Calculated properties

Within B2GP-PLYP-D3(BJ)//ωB97X-D3(BJ), the gas-phase ion-pair formation e⁻ + Zr(NMe2)3(OSiH3) → Zr(NMe2)3⁺ + SiH3O⁻ + e⁻ (remark: not checked against measurements) is found to have a thermochemical threshold energy at 0 K of 7.87 eV. the gas-phase dissociative electron attachment e⁻ + MgCp(SiH3) → Mg(SiH3)⁻ + Cp was studied in r2SCAN-D4//ωB97X-D3(BJ) (remark: not checked against measurements), where its thermochemical threshold energy at 0 K equals 2.38 eV. the gas-phase dissociative ionization e⁻ + La(NMe2)2(OH) → La(NMe2)(OH) + NMe2⁺ (rearranged) + 2 e⁻ was studied in PBE0-D3(BJ)//ωB97X-D3(BJ) (remark: not checked against measurements), where its thermochemical threshold energy at 0 K equals 9.09 eV. Within PBE0-D3(BJ)//ωB97X-D3(BJ), gas-phase DEA to AlCl2(hmds) forming AlCl2 + hmds⁻ (hmds: bis(trimethylsilyl)amido) (remark: not checked against measurements) is found to have a thermochemical threshold energy at 0 K of 2.26 eV. the gas-phase ion-pair formation e⁻ + SnCl2(SMe2) → SnCl(SMe2)⁺ + Cl⁻ + e⁻ was studied in CCSD(T)//ωB97X-D3(BJ) (remark: not checked against measurements), where its thermochemical threshold energy at 0 K equals 6.69 eV. Within r2SCAN-D4//ωB97X-D3(BJ), the gas-phase dissociative ionization e⁻ + SiH2(SMe) → SiH2 + SMe⁺ (rearranged) + 2 e⁻ (remark: not checked against measurements) is found to have a thermochemical threshold energy at 0 K of 10.99 eV. Within ωB97M-V//ωB97X-D3(BJ), the gas-phase ion-pair formation e⁻ + NiMe2(cod) → NiMe(cod)⁺ + CH3⁻ + e⁻ (cod: 1,5-cyclooctadiene) (remark: not checked against measurements; a ground state's spin is unsure) is found to have a thermochemical threshold energy at 0 K of 8.11 eV. Within ωB97M-V//ωB97X-D3(BJ), the gas-phase dissociative ionization e⁻ + LaCl2(OEt) → LaCl(OEt) + Cl⁺ + 2 e⁻ (remark: not checked against measurements) is found to have a thermochemical threshold energy at 0 K of 18.38 eV. Within ωB97M-V//ωB97X-D3(BJ), the gas-phase dissociative ionization e⁻ + NiMe2(cod) → NiMe(cod)⁺ + CH3 + 2 e⁻ (cod: 1,5-cyclooctadiene) (remark: not checked against measurements; a ground state's spin is unsure) is found to have a thermochemical threshold energy at 0 K of 8.17 eV. Within ωB97M-V//ωB97X-D3(BJ), the gas-phase dissociative ionization e⁻ + SbMe2(NiPr2) → SbMe(NiPr2)⁺ + CH3 + 2 e⁻ (remark: not checked against measurements) is found to have a thermochemical threshold energy at 0 K of 8.68 eV. Within r2SCAN-D4//ωB97X-D3(BJ), the gas-phase dissociative ionization ZrCl3(hfac) + e⁻ → ZrCl3 + hfac⁺ (rearranged) + 2 e⁻ (hfac: hexafluoroacetylacetonato) (remark: not checked against measurements) is found to have a thermochemical threshold energy at 0 K of 15.12 eV. Within B2GP-PLYP-D3(BJ)//ωB97X-D3(BJ), the gas-phase ion-pair formation e⁻ + NbF5(PMe3) → NbF5⁻ + PMe3⁺ + e⁻ (remark: not checked against measurements) is found to have a thermochemical threshold energy at 0 K of 7.09 eV. the gas-phase ion-pair formation e⁻ + LaCl3(py) → LaCl2(py)⁺ (rearranged) + Cl⁻ + e⁻ (py: pyridine) was studied in r2SCAN-D4//ωB97X-D3(BJ) (remark: not checked against measurements), where its thermochemical threshold energy at 0 K equals 6.80 eV. the gas-phase ion-pair formation e⁻ + MnCp(CO)2(PF3) → Mn(CO)2(PF3)⁺ + Cp⁻ + e⁻ was studied in B2GP-PLYP-D3(BJ)//ωB97X-D3(BJ) (remark: not checked against measurements; the double hybrid and the other functionals disagree), where its thermochemical threshold energy at 0 K equals 11.19 eV. Within r2SCAN-D4//ωB97X-D3(BJ), the gas-phase dissociative ionization e⁻ + TeMe(NiPr2) → Te(NiPr2)⁺ + CH3 + 2 e⁻ (remark: not checked against measurements; a ground state's spin is unsure) is found to have a thermochemical threshold energy at 0 K of 8.82 eV. the gas-phase dissociative ionization e⁻ + Fe(C6H6)(C4H6) → Fe(C6H6)⁺ + 1,3-C4H6 + 2 e⁻ (ligand: butadiene) was studied in ωB97M-V//ωB97X-D3(BJ) (remark: not checked against measurements; a structure keeps a stray imaginary mode), where its thermochemical threshold energy at 0 K equals 7.53 eV. Within PBE0-D3(BJ)//ωB97X-D3(BJ), the gas-phase ion-pair formation e⁻ + WCl5(OtBu) → WCl4(OtBu)⁺ + Cl⁻ + e⁻ (remark: not checked against measurements) is found to have a thermochemical threshold energy at 0 K of 6.55 eV. Within PBE0-D3(BJ)//ωB97X-D3(BJ), the gas-phase electron-impact process WOCl4·py + e⁻ → WOCl3·py + Cl⁺ + 2 e⁻ (py: pyridine) (remark: not checked against measurements) is found to have a thermochemical threshold energy at 0 K of 15.39 eV. Within r2SCAN-D4//ωB97X-D3(BJ), the gas-phase dissociative ionization e⁻ + As(OH)(OiPr)2 → As(OH)(OiPr)⁺ + OiPr + 2 e⁻ (remark: not checked against measurements) is found to have a thermochemical threshold energy at 0 K of 10.22 eV. Within CCSD(T)//ωB97X-D3(BJ), the gas-phase dissociative electron attachment e⁻ + AcOtBu → tBu + OAc⁻ (parent molecule: tert-butyl acetate) (remark: not checked against measurements) is found to have a thermochemical threshold energy at 0 K of 0.59 eV. Within CCSD(T)//ωB97X-D3(BJ), the gas-phase ion-pair formation e⁻ + GeH3(OSiMe3) → GeH3⁻ + OSiMe3⁺ (rearranged) + e⁻ (remark: not checked against measurements) is found to have a thermochemical threshold energy at 0 K of 8.93 eV. the gas-phase dissociative ionization e⁻ + Cr(CO)4(PF3) → Cr(CO)3(PF3)⁺ + CO + 2 e⁻ was studied in r2SCAN-D4//ωB97X-D3(BJ) (remark: not checked against measurements; a ground state's spin is unsure), where its thermochemical threshold energy at 0 K equals 9.52 eV. the gas-phase dipolar dissociation e⁻ + Cr(CO)4(OH2) → Cr(CO)4⁻ + H2O⁺ + e⁻ was studied in B2GP-PLYP-D3(BJ)//ωB97X-D3(BJ) (remark: not checked against measurements; spin-contaminated), where its thermochemical threshold energy at 0 K equals 11.96 eV. Within ωB97M-V//ωB97X-D3(BJ), the gas-phase dissociative ionization e⁻ + ZrCl3(dmae) → ZrCl3⁺ + dmae + 2 e⁻ (dmae: 2-dimethylaminoethoxo) (remark: not checked against measurements) is found to have a thermochemical threshold energy at 0 K of 13.49 eV. the gas-phase dissociative ionization e⁻ + GaCl2(iPr-amd) → GaCl2 + iPr-amd⁺ (rearranged) + 2 e⁻ (iPr-amd: N,N'-diisopropylacetamidinato) was studied in r2SCAN-D4//ωB97X-D3(BJ) (remark: not checked against measurements), where its thermochemical threshold energy at 0 K equals 9.75 eV. Within CCSD(T)//ωB97X-D3(BJ), the gas-phase dissociative electron attachment e⁻ + TeMe(OtBu) → Te(OtBu) + CH3⁻ (remark: not checked against measurements) is found to have a thermochemical threshold energy at 0 K of 2.17 eV. Within CCSD(T)//ωB97X-D3(BJ), the gas-phase ion-pair formation e⁻ + YH(NMe2)2 → Y(NMe2)2⁺ + H⁻ + e⁻ (remark: not checked against measurements) is found to have a thermochemical threshold energy at 0 K of 7.55 eV. Within ωB97M-V//ωB97X-D3(BJ), the gas-phase dissociative ionization e⁻ + Zr(SiMe3)(OMe)3 → Zr(OMe)3⁺ + SiMe3 + 2 e⁻ (remark: not checked against measurements) is found to have a thermochemical threshold energy at 0 K of 8.45 eV. the gas-phase dissociative electron attachment e⁻ + LaCp2(SH) → LaCp2 + SH⁻ was studied in ωB97M-V//ωB97X-D3(BJ) (remark: not checked against measurements), where its thermochemical threshold energy at 0 K equals 1.88 eV. Within PBE0-D3(BJ)//ωB97X-D3(BJ), the gas-phase dissociative electron attachment e⁻ + YCl2(OtBu) → YCl(OtBu) + Cl⁻ (remark: not checked against measurements) is found to have a thermochemical threshold energy at 0 K of 1.69 eV. the gas-phase ion-pair formation e⁻ + Mg(OH)(Me-amd) → Mg(OH)⁺ + Me-amd⁻ + e⁻ (Me-amd: N,N'-dimethylacetamidinato) was studied in B2GP-PLYP-D3(BJ)//ωB97X-D3(BJ) (remark: not checked against measurements), where its thermochemical threshold energy at 0 K equals 10.11 eV. Within ωB97M-V//ωB97X-D3(BJ), the gas-phase dissociative electron attachment e⁻ + Pd(OH)(Me-amd) → Pd(OH)⁻ + Me-amd (Me-amd: N,N'-dimethylacetamidinato) (remark: not checked against measurements) is found to have a thermochemical threshold energy at 0 K of 1.38 eV.